crystalline MoZrC2 deposited on a-HfO2, with 7 O/nm² at the interface by r2SCAN with HSE06 band edges (remark: a learned potential made the glass; doubtful) -> hole barrier 3.658 eV
hexagonal MnSb(10-10)/hexagonal SrCuAs(10-12) stack by r2SCAN+rVV10 (remark: this method failed a lab check: work of separation) -> work of separation 0.85 J/m²
hexagonal Nb3Te4(10-10)/tetragonal AgInS2(101) stack by r2SCAN+rVV10 -> shortest distance across 2.43 Å, interface dipole -1.91 eV
h-YInO3(10-10)/cuprite Cu2O(110) stack by r2SCAN+rVV10 -> work of separation 1.60 J/m², shortest distance across 1.84 Å, interface dipole -0.54 eV
cubic TiC(100) on top of monoclinic ZnV2O6(201) by r2SCAN+rVV10 with HSE06 band edges (remark: this method failed a lab check: a barrier's change between two metals on one substrate) -> electron barrier 0.46 eV, hole barrier 3.12 eV
1L ZrS3 contacted by Bi(01-12) by r2SCAN+rVV10 with HSE06 band edges (remark: this method failed a lab check: a barrier's change between two contacts, against spectra) -> electron barrier 0.113 eV, hole barrier 1.911 eV
Cu3Se2 in contact with Si(110) by r2SCAN with HSE06 band edges (remark: this method failed its lab check) -> electron barrier 0.39 eV, hole barrier 0.73 eV
F-43m CuI(110) on I-42d CuAlTe2(110), fit 2 by r2SCAN+rVV10 -> work of separation 0.15 J/m², shortest distance across 2.58 Å, interface dipole 0.04 eV
amorphous La0.9Si0.1O1.13N0.28 on GaN by r²SCAN (remark: a learned potential made the glass) -> insulator density 5.769 g/cm³, insulator's optical permittivity 4.532
orthorhombic BaSiN2(010)/orthorhombic Sr2Ta2O7(010) interface by r2SCAN+rVV10 with HSE06 band edges -> valence offset (film less substrate) 3.28 eV, conduction offset (film less substrate) 3.06 eV
YVO4(100)–Re(0001) interface by r2SCAN+rVV10 with HSE06 band edges -> electron barrier 0.47 eV
B substituting for Si at the NiSi2(110)/Si(110) interface, 1.59×10¹⁴ per cm² by HSE (remark: a nearly equal site gives another shift; the reference site may not be converged; an idealized interface; the same calculation in r2SCAN failed its lab check) -> segregation energy (from the interior of Si) -0.82 eV, segregation energy (from the interior of NiSi2) -1.19 eV, partition energy (inside NiSi2 less inside Si) 0.38 eV